Computed values

Within GGA-PBE, As substituting for S in Cd₂SSe (R3̄m) (dopant: As, 25%) is found to have a unit-cell parameter a of 3.964 angstrom, a c-axis length of 39.70 angstrom, a ⟨d⟩ from the doped site to its 6 NNs of 2.886 angstrom and a relative change in mean atomic volume of 1.339 %.

Within PBE+D3(BJ), Br substituting for Se in Sn₂HfS₅Se (P3m1) (substitution level 1/4) is found to have a unit-cell parameter a of 3.675 angstrom, a c-axis length of 17.66 angstrom, a ⟨d⟩ from the doped site to its 3 NNs of 2.860 angstrom and a relative change in mean atomic volume of 0.679 %.